Computed values

At the r²SCAN level, ScAl3BN5 in R3m shows a reciprocal of the direction-averaged inverse hole effective mass of 0.678 m_0.
According to r²SCAN, Al6AsP5 in Cm has a reciprocal of the direction-averaged inverse hole effective mass of 0.348 m_0.
At the HSE06+D3 level, C4H4N8 in P21/c (at 1 GPa) (remark: doubtful) shows a reciprocal of the direction-averaged inverse hole effective mass of 3.072 m_0.
According to rev-vdW-DF2, YOBr in P4/nmm has a reciprocal of the direction-averaged inverse hole effective mass of 0.977 m_0.